binary-encounter-Bethe (BEB) theory on Hartree-Fock orbitals with an ωB97M-V threshold gives gaseous ZrCl4(C2H4) (name: tetrachloro(ethylene)zirconium) (remark: not checked against measurements; Hartree-Fock's electronic state may differ from DFT's) a maximum total electron ionization cross section σ_max of 20.2 Å² and an electron energy at the ionization cross section maximum of 74 eV.

r2SCAN-D4//ωB97X-D3(BJ) gives the gas-phase dissociation Zr(iPr)Cl3 → ZrCl3 + iPr (remark: not checked against measurements) a bond dissociation energy (BDE) at 0 K of 2.49 eV.

scalar-relativistic r2SCAN predicts that an isolated neutral H–Ru atom pair (spin-polarized (unrestricted), lowest state found) has an expectation value of S² at a separation of 1.2 Å of 3.76 and an expectation value of S² at a separation of 1.3 Å of 3.76.

HSE06-D3//r2SCAN+rVV10 predicts that Si2Cl6 adsorbed on hydroxylated monoclinic ZrO2(-111), with 4.5 bridging OH per nm² (coverage 0.75 per nm², intact) (remark: not checked against measurements; partly dissociated, with a bond stretched by over 18%; a bond of the surface opens) has an E_ads (negative for stable adsorption) of -3.01 eV.

collision-limit rate theory on CCSD(T)//ωB97X-D3(BJ) gives the protonolysis reaction IrCl3(g) + CH3OH(g) → Ir(CH3O)Cl2(g) + HCl(g) (remark: the same calculation in ωB97M-V missed its lab check on rates; no saddle was found, and the real rate may be far lower; a ground state's spin is unsure; needs a change of spin, so may be far slower; the pair may be trapped as a complex; a second search found a slower path, over a saddle; strong spin-orbit coupling is left out) an upper limit on log10 of the high-pressure limiting rate coefficient in cm³ molecule⁻¹ s⁻¹ for the singlet channel at 100 °C of -12.0, an upper limit on log10 of the high-pressure limiting rate coefficient in cm³ molecule⁻¹ s⁻¹ for the singlet channel at 200 °C of -11.7, an upper limit on log10 of the high-pressure limiting rate coefficient in cm³ molecule⁻¹ s⁻¹ for the singlet channel at 300 °C of -11.6 and an upper limit on log10 of the high-pressure limiting rate coefficient in cm³ molecule⁻¹ s⁻¹ for the singlet channel at 400 °C of -11.4.

RPBE gives F migration by the interstitial mechanism in rock-salt TiC (Fm-3m) (path: the lowest for long-range travel) (remark: not checked against measurements) an activation energy for migration of 4.73 eV.

optB88-vdW//rev-vdW-DF2 predicts that the overall reaction MoF5(g) + (13/2) SiH2I2(g) = MoSi2(s) + (5/4) SiF4(g) + (13/4) SiI4(g) + (13/2) H2(g) (remark: this method missed its lab check, putting depositions too far uphill) has an electronic contribution to the reaction energy of -7.06 eV, a reaction Gibbs energy at 200 °C with all gaseous species at partial pressures of 1 bar of -8.04 eV, a reaction Gibbs energy at 300 °C with all gaseous species at partial pressures of 1 bar of -8.21 eV and a reaction Gibbs energy at 400 °C with all gaseous species at partial pressures of 1 bar of -8.39 eV.

a mean-field microkinetic model on optB88-vdW//rev-vdW-DF2 (worse than guessing on published processes) gives Ru3(CO)12/AlH(CH3)2 thermal ALD of RuAl (Ru3(CO)12 dosed first) on Al-terminated RuAl(100) (doses: 10 Pa for 2 s then 100 Pa for 10 s, with 5 s purges) (remark: this model missed its lab check; growth from the precursor alone may be false; the model has no sink for the precursor's carbon, so any that stays limits growth; some by-products' volatility is assumed; no growth of RuAl, with solid Al2O3 favoured; that may be false, as this functional puts deposition too far uphill; the co-reactant alone keeps depositing its own metal) a net growth per cycle (GPC) of Al at 300 °C of 0.89 atoms/nm² and a net growth per cycle (GPC) of Ru at 300 °C of 0.00 atoms/nm².